DFT results

* Im-3m Ir3Ge7(110) deposited on P63/mmc Mg(0001): r2SCAN+rVV10 W_sep 2.20 J/m², d_min (film–substrate) 2.56 Å, Φ(Ir3Ge7) − Φ(Mg) 0.96 eV